DFT results

[MACE-MPA-0 (machine-learned potential)] HfTaSi2 (Pmmm): bulk modulus B0 = 144 GPa